Calculated properties

1. Al$_{5}$Sc$_{4}$Ba in P4/mmm, tin dopant on an aluminum site (site 3 of 3), 1 in every 20 substituted: SevenNet-0 (machine-learned potential) substitution energy -0.44 eV
2. Mo2GaC MAX phase in P63/mmc, Si substituting for C, 1 in 8: MACE-MPA-0 (machine-learned potential) substitution energy 1.88 eV
3. ZrCu$_{2}$Rb$_{2}$S$_{4}$ in P$\bar{1}$, barium dopant on a rubidium site, 1 in every 6 substituted: PET-MAD-S 1.6 (machine-learned potential) substitution energy -1.25 eV
4. SnGe$_{2}$As$_{4}$ in P$\bar{4}$2m, gallium dopant on a germanium site, 1 in every 8 substituted: r2SCAN+rVV10 (remark: doubtful) substitution energy -0.13 eV
5. WTa$_{2}$Ge$_{6}$ in C222, gallium dopant on a germanium site (next to 5 Ge, 2 Ta and 3 W), 1 in every 24 substituted: PBEsol substitution energy -0.31 eV
6. GaZnSc$_{2}$ in P4/mmm, lithium dopant on a gallium site, 1 in every 8 substituted: HSE06 substitution energy 1.30 eV
7. Ti$_{3}$NbHfC$_{5}$ in I4mm, yttrium dopant on a hafnium site, 1 in every 5 substituted: r2SCAN+rVV10 substitution energy 2.53 eV
8. TaFe4Zn in F-43m, Sc substituting for Ta, 1 in 4: r²SCAN substitution energy 0.00 eV
9. magnesium germanium arsenide (MgGeAs$_{2}$) in I$\bar{4}$2d, indium dopant on a germanium site, 1 in every 8 substituted: PBEsol+D3(BJ) (remark: doubtful: it includes the strain energy of another functional's geometry) substitution energy 0.60 eV
10. CuCo$_{2}$Ru in P4/mmm, silver dopant on a copper site, 1 in every 8 substituted: r²SCAN (remark: doubtful: it includes the strain energy of another functional's geometry) substitution energy 1.07 eV
11. FeNb$_{3}$Zr$_{2}$ in R$\bar{3}$m, ruthenium dopant on an iron site, 1 in every 4 substituted: mBEEF (remark: doubtful: it includes the strain energy of another functional's geometry) substitution energy -1.33 eV
12. 2H-NbSe2 in P63/mmc, Cl substituting for Se, 1 in 16: rev-vdW-DF2 (remark: doubtful: it includes the strain energy of another functional's geometry) substitution energy -1.11 eV